Al2Zr2Si2C5 (R-3m, rhombohedral), neutral Al vacancy (VAl), 33-atom cell
functional: r²SCAN
average outward breathing displacement of the defect's nearest neighbours: 0.022 Å
maximum atomic displacement in the host lattice: 0.220 Å

Cu3K2RbAs2 (R-3m, rhombohedral), neutral As vacancy (VAs), 32-atom cell
functional: r²SCAN
average outward breathing displacement of the defect's nearest neighbours: 0.023 Å
maximum atomic displacement in the host lattice: 0.441 Å

ordered Zr0.125Ti0.875N (Cmmm, orthorhombic), neutral N vacancy (VN) (site 2 of 3), 32-atom cell
functional: r²SCAN
average outward breathing displacement of the defect's nearest neighbours: 0.067 Å
maximum atomic displacement in the host lattice: 0.098 Å

La8AuZn2 (P-1), neutral Au-on-Zn antisite, 33-atom cell
functional: r²SCAN
average outward breathing displacement of the defect's nearest neighbours: 0.001 Å
maximum atomic displacement in the host lattice: 0.192 Å

TaTl2KSe4 (I-42m, tetragonal), neutral Tl-on-K antisite defect (TlK), 32-atom cell
functional: r²SCAN
average outward breathing displacement of the defect's nearest neighbours: -0.053 Å
maximum atomic displacement in the host lattice: 0.056 Å

LaBa3S4 (P2/c, monoclinic), neutral Ba vacancy (VBa) (site 3 of 3), 32-atom cell
functional: r²SCAN
average outward breathing displacement of the defect's nearest neighbours: 0.071 Å
maximum atomic displacement in the host lattice: 0.105 Å

V3Ta2NbC6 (P4mm), neutral Ta vacancy (site 2 of 2), 48-atom cell
functional: r²SCAN
average outward breathing displacement of the defect's nearest neighbours: 0.018 Å
maximum atomic displacement in the host lattice: 0.177 Å

MgHg4STe4 (Imm2), neutral S-on-Te antisite (site 1 of 4), 50-atom cell
functional: r²SCAN
average outward breathing displacement of the defect's nearest neighbours: -0.221 Å
maximum atomic displacement in the host lattice: 0.222 Å